First-principles data

formula, theory, result
O adsorbed on monolayer Ni on Rh/Ir(111), PET-MAD (a learned potential), adsorption energy of atomic oxygen at 1/4 monolayer coverage -4.05 eV; energy of adsorption of additional oxygen from 1/4 up to 1/2 monolayer coverage -3.50 eV; E_ads(O) from 1/2 to 1 ML -2.24 eV; surface-normal vibrational wavenumber of O at 1/4 ML 400 1/cm
adsorbed oxygen on a single-layer Os skin on Pt(111) (slab strained by +8.3%), the mean of r²SCAN and BEEF-vdW, adsorption energy of atomic oxygen at 1/4 monolayer coverage -4.10 eV; energy of adsorption of additional oxygen from 1/4 up to 1/2 monolayer coverage -3.09 eV; E_ads(O) from 1/2 to 1 ML -1.42 eV; surface-normal vibrational wavenumber of O at 1/4 ML 356 1/cm; energy of interchanging the first and second layers of the O-covered surface 0.28 eV/atom
atomic oxygen on a -4.8% strained Ir(111) surface, the mean of r²SCAN and BEEF-vdW, adsorption energy of atomic oxygen at 1/4 monolayer coverage -1.34 eV; energy of adsorption of additional oxygen from 1/4 up to 1/2 monolayer coverage -0.975 eV; work-function change Δφ at 1/4 monolayer 0.40 eV; surface-normal vibrational wavenumber of O at 1/4 ML 528 1/cm; energy of interchanging the first and second layers of the O-covered surface 0.00 eV/atom
atomic oxygen on a +2.7% strained Cu(111) surface, "r²SCAN (our DFT code, four layers)", adsorption energy of atomic oxygen at 1/4 monolayer coverage -1.89 eV; energy of adsorption of additional oxygen from 1/4 up to 1/2 monolayer coverage -0.66 eV; E_ads(O) from 1/2 to 1 ML 0.793 eV
atomic oxygen on a +4% strained Ni(111) surface, "r²SCAN (VASP, free layers: 2, k points: 12, layers: 4)", adsorption energy of atomic oxygen at 1/4 monolayer coverage -2.77 eV; energy of adsorption of additional oxygen from 1/4 up to 1/2 monolayer coverage -1.99 eV; E_ads(O) from 1/2 to 1 ML -0.566 eV; work-function change Δφ at 1/4 monolayer 0.88 eV
atomic oxygen on a +4% strained Zr(0001) surface, the mean of r²SCAN and BEEF-vdW, adsorption energy of atomic oxygen at 1/4 monolayer coverage -6.17 eV; work-function change Δφ at 1/4 monolayer -0.16 eV; energy of interchanging the first and second layers of the O-covered surface 0.00 eV/atom
oxygen on a monolayer of Re on W(110) at +4% strain, r²SCAN (our DFT code), adsorption energy of atomic oxygen at 1/4 monolayer coverage -3.75 eV; energy of adsorption of additional oxygen from 1/4 up to 1/2 monolayer coverage -3.43 eV
oxygen adsorbed on a single atomic layer of rhenium over platinum on palladium (111) subjected to -2% strain, RPA (VASP), adsorption energy of atomic oxygen at 1/4 monolayer coverage -3.49 eV
oxygen adsorbed on a single atomic layer of lithium over silver on magnesium (0001) subjected to -4.9% strain, PET-MAD (a learned potential), adsorption energy of atomic oxygen at 1/4 monolayer coverage -4.86 eV; energy of adsorption of additional oxygen from 1/4 up to 1/2 monolayer coverage -4.26 eV; E_ads(O) from 1/2 to 1 ML -2.44 eV; surface-normal vibrational wavenumber of O at 1/4 ML 203 1/cm
atomic oxygen on a -4% strained Pt(111) surface, PET-MAD (a learned potential), adsorption energy of atomic oxygen at 1/4 monolayer coverage -1.78 eV; energy of adsorption of additional oxygen from 1/4 up to 1/2 monolayer coverage -0.775 eV; E_ads(O) from 1/2 to 1 ML 0.646 eV; surface-normal vibrational wavenumber of O at 1/4 ML 502 1/cm
atomic oxygen on a -4% strained Mo(110) surface, PET-MAD (a learned potential), adsorption energy of atomic oxygen at 1/4 monolayer coverage -4.92 eV; energy of adsorption of additional oxygen from 1/4 up to 1/2 monolayer coverage -4.59 eV; E_ads(O) from 1/2 to 1 ML -3.96 eV; surface-normal vibrational wavenumber of O at 1/4 ML 502 1/cm
oxygen on a monolayer of Tc on Ru(0001), "r²SCAN (our DFT code, free layers: 2, k points: 12, layers: 4, vacuum ang: 16)", adsorption energy of atomic oxygen at 1/4 monolayer coverage -3.84 eV; energy of adsorption of additional oxygen from 1/4 up to 1/2 monolayer coverage -3.48 eV; E_ads(O) from 1/2 to 1 ML -3.09 eV; work-function change Δφ at 1/4 monolayer 0.16 eV; surface-normal vibrational wavenumber of O at 1/4 ML 534 1/cm
oxygen adlayer on Y(0001), HSE06 (our DFT code), adsorption energy of atomic oxygen at 1/4 monolayer coverage -6.58 eV; energy of adsorption of additional oxygen from 1/4 up to 1/2 monolayer coverage -6.51 eV; E_ads(O) from 1/2 to 1 ML -6.41 eV; work-function change Δφ at 1/4 monolayer 0.01 eV